In2GaN3 (space group I4/mmm)
functional: GW (G0W0@PBE)
calculated band gap: 0.77 eV

RhW (space group P-6m2)
functional: vdW-DF-C09
density of states within about 0.2 eV of the Fermi level: 0.848 states/eV per atom
mean Fermi velocity: 4.903 10⁵ m/s
shear modulus (Hill average): 115.8 GPa
Young's modulus (Hill average): 309.9 GPa
elastic constant C11: 444.1 GPa
elastic constant C12: 294.5 GPa

SnTiSr2O6 (space group P4/mmm), at a pressure of 2 GPa
functional: HSE06+D3(BJ)-ATM
calculated band gap: 3.48 eV

cubic hafnia
functional: r²SCAN+SOC
hole mass (harmonic mean over directions): 0.712 m_e

YGaO3 (space group C2/m)
functional: DFT-PBE
mean electron effective mass: 0.39 m_e

Hg2SeTe (space group P3m1), +3% uniaxial strain along [11-20]
functional: DFT-PBEsol
volume: 31.9 Å³/atom

P2Te3 (space group Pnma), (100) in-plane biaxial strain of -2%
functional: PBE+D3(BJ)
energy relative to the unstrained cell: 6.360 meV/atom
mean in-plane stress, positive in tension: -1.908 GPa

MgMnS2 (space group R3m)
functional: DFT (LDA)
remark: not the ground state
net magnetic moment: 1.25 μB/atom

SnTiPb2O6 (space group Fm-3m)
functional: DFT-PBE
formation energy: -1.83 eV/atom

Ni2CoPd (space group F-43m)
functional: AM05
formation energy: 0.17 eV/atom

HfSiN2O (space group Cm)
functional: DFT-PBEsol
volume: 14.2 Å³/atom

Ti3CN2 (space group P-3m1), (11-20) in-plane biaxial strain of +1.5%
functional: DFT (LDA)
remark: doubtful: the k-mesh, or the interpolation on it, may be too coarse
density of states within about 0.2 eV of the Fermi level: 0.397 states/eV per atom